Simulation summary

* amorphous InGaZnO4 (cooled at 270 K/ps), O atom (bonded to 2 In, 1 Ga and 1 Zn; 3.27 Å from the defect) at interstitial H (charge -1; as H on metal; nearest metals Ga at 1.6 Å, Zn at 2.3 Å, Zn at 2.5 Å, In at 3.1 Å and Ga at 3.1 Å): HSE06 on r2SCAN geometries (remark: such values missed their lab check; a learned potential made the glass; usually not the lowest form at this charge; the sign means little, as η is near 1) ¹⁷O C_Q 2.52 MHz
* (2×2)-O_hcp/Ru(0001) at θ_O = 0.25, Ru atom (bonded to 10 C) of intact adsorbed RuCp2, surface coverage 0.99 nm⁻²: PBEsol ΔSCF on r2SCAN+rVV10 geometries (remark: not checked against measurements; less sure for a transition metal in a compound) core-level Ru 3d5/2 binding-energy shift (relative to Ru bonded to 10 C in gaseous RuCp2, after adding the adsorbate-free surface's work function) -0.32 eV
* amorphous SiO2 with 4.1 OH/nm², reaction O-H* + MoCl5 → O-MoCl4* + HCl at a full inhibitor layer of ethanol (bound by EtOH + OH* → C2H5O* + H2O; 3.4 per nm²), less one molecule per cell,, slab cell with a surface area of 1.45 nm²: HSE06-D3(BJ)//r2SCAN+rVV10 (remark: not checked against measurements; from a constrained structure, not a true saddle; one patch of a glass that a learned potential made; the slab has a lower form) energy of the transition state with respect to the separated reactants -0.39 eV, activation barrier relative to the adsorbed state 0.73 eV, inhibitor-induced shift in transition-state energy (inhibited minus uninhibited surface, each at its best site) 0.12 eV
* P on the Al site at the coincidence interface between Al3Sc(111) and O-terminated α-quartz SiO2(0001), most compressed Al site, solute density 1/0.87 nm⁻², coincidence cell 3:4, twist 30°, ε(SiO2) = 1.7%, 1.7%: r2SCAN meta-GGA (remark: not checked against measurements; an idealized interface, with no sites tried inside the SiO2; the partner has distorted; a lower structure may exist; the solute relaxes over 1 Å off that site) segregation energy relative to a substitutional site in bulk Al3Sc (negative = favorable segregation) -1.91 eV
* *Al(C2H5)2 + *ScCl3 → *Al(C2H5)2Cl + *ScCl2 on the mixed Al/Sc-terminated Al3Sc(111) surface: RPBE//rev-vdW-DF2 (remark: a lower path, on which other bonds change too, may exist; only an estimate, as no saddle converged) activation energy relative to the separately adsorbed reactants 1.14 eV
* bare Mo(110), surface Mo atom (bonded to H and 10 Mo, and to C of the adsorbate; level with the adsorbate-free surface's top heavy atom) beside intact adsorbed C2H4, coverage 0.89 per nm²: PBEsol ΔSCF on r2SCAN+rVV10 geometries (remark: at best metastable, as a reacted form is lower) molybdenum 3d5/2 electron binding energy below the Fermi level after calibration against a single experimental peak 227.71 eV, Mo 3d5/2 BE shift from the substrate signal -0.19 eV
* amorphous HfO2 with 6.7 OH/nm², tetrakis(dimethylamido)hafnium adsorbed on a full inhibitor layer of trimethoxy(propyl)silane (bound by Si(nPr)(OMe)3 + H* → SiC5H13O2* + CH4O; 2.5 per nm²), slab cell with a surface area of 1.19 nm²: r2SCAN+rVV10 (remark: one patch of a glass that a learned potential made) nearest-neighbour distance from the molecule's Hf to inhibitor H 3.48 Å, z(Hf, precursor) − z(top heavy atom, undisturbed layer) 2.2 Å, net Bader charge of the adsorbed molecule 0.01 e
* pristine amorphous Al2O3, RuO4 adsorbed, slab cell with a surface area of 1.11 nm²: transition-state theory on rev-vdW-DF2//r2SCAN+rVV10 (remark: this method missed its lab check on desorption; one patch of a glass that a learned potential made) Arrhenius E_des for intact molecular desorption at 250 °C 1.21 eV, log10 of the rate constant for non-dissociative desorption in s⁻¹ at 150 °C 3.1, log10 of the rate constant for non-dissociative desorption in s⁻¹ at 250 °C 5.8, log10 of the rate constant for non-dissociative desorption in s⁻¹ at 350 °C 7.7, log10 of the rate constant for non-dissociative desorption in s⁻¹ at 450 °C 9.0